[r²SCAN molecular dynamics] dimerized Si0.5Ge0.5(100) (2×1) with one H adsorbed on every dimer atom, recoil ejection of GeH from the surface, kick 50° from the outward normal at a random open azimuth to the group GeH as a whole, which has 2 Ge-Ge and 1 Ge-Si bonds to the surface and whose Ge lies 1.45 Å below the highest atom, 1.22 nm² cell at 0 K (remark: not checked against measurements): outward kinetic energy left to the GeH once it has escaped (estimated after a recoil of 9.039 eV) = 0.13 eV, outward kinetic energy left to the GeH once it has escaped (estimated after a recoil of 9.536 eV) = 0.16 eV, outward kinetic energy left to the GeH once it has escaped (estimated after a recoil of 10.06 eV) = 0.15 eV, outward kinetic energy left to the GeH once it has escaped (estimated after a recoil of 10.97 eV) = 0.54 eV, outward kinetic energy left to the GeH once it has escaped (estimated after a recoil of 13.59 eV) = 1.80 eV